Simulation summary

Formula; Case; Method; Remark; +1/0 CTL referenced to the VBM of amorphous Al2O3 [eV]
oxygen vacancy (V_O) close to the interface between amorphous Al2O3 and amorphous SiO2; at a depth of 0.5 Å in amorphous SiO2 from interface 1; TASK; "one site in one model; a metastable level in HSE06; the same calculation in HSE06 missed its lab check"; 0.91